Computed values

| Compound | Space group | System | Functional | Remark | Result |
|---|---|---|---|---|---|
| InGaAl2N4 | I-42m | Sn_Al, 1 in 8 | SOGGA | doubtful: it includes the strain energy of another functional's geometry | substitution energy 3.94 eV |
| (100)-oriented MoRu4Al3 surface | I4/mmm | 10.6 Å film | hybrid DFT (HSE06) | doubtful: it includes the strain energy of another functional's geometry | surface energy 2.82 J/m² |
| SrYCr2O8 | I-4m2 | neutral V_Cr (site 1 of 2), 36-atom cell | HSE12s | - | net spin moment of the cell 3 μB; largest spin moment on one atom 0.865 μB |
| Fe3Co4PdB8 | P1 | - | DFT (r2SCAN) | doubtful: it includes the strain energy of another functional's geometry | energy of mixing from CoPdB2 and FeCoB2 in the P21/c structure 16.82 meV/atom |
| (100)-oriented PdZrSb2 surface | P4/nmm | 6.3 Å film | hybrid DFT (HSE06) | - | work function 4.53 eV |
| (010)-oriented Ge5S2Se2Te surface | Cm | 7.8 Å film | rev-vdW-DF2 | - | surface energy 0.41 J/m² |
| (100)-oriented TiPt5 surface | Cmmm | 9.7 Å film | MEAM (force field) | - | surface energy 2.64 J/m² |
| (10-10)-oriented Hf3Co2Au3 surface | P-62m | 18.0 Å film | N12 | doubtful: it includes the strain energy of another functional's geometry | surface energy 2.40 J/m² |
| plutonium(III) hydride | P-3m1 | Sc_Pu, 1 in 12 | hybrid DFT (HSE06) | doubtful | density of states within about 0.4 eV of the Fermi level 0.005 states/eV per atom; net spin moment of the cell 5 μB; largest spin moment on one atom 4.249 μB |
| MgSnBi2 | I-42d | - | DFT-PBEsol | - | shear modulus (Hill average) 10.73 GPa; Young's modulus (Hill average) 29.06 GPa; elastic constant C11 41.97 GPa; elastic constant C12 28.87 GPa; elastic constant C13 28.59 GPa; elastic constant C33 43.37 GPa |
| Sc2PtPd | Fm-3m | neutral Pd-on-Pt antisite, 32-atom cell, from the pure elements | PET-MAD-S 1.6 (machine-learned potential) | - | defect formation energy 0.88 eV |
| antimony monophosphide | P-1 | - | HSE06+D3(BJ) | - | density of states within about 0.2 eV of the Fermi level 0.139 states/eV per atom |